Calculated properties

1. Re(0001) on TaN-terminated Ta2N(−12−11): r2SCAN+rVV10 interface separation energy 4.65 J/m^2, effective work of adhesion min(W_sep, 2γ_metal) 4.65 J/m^2, angle of contact 63.3 °, equilibrium interfacial distance d_0 2.23 Å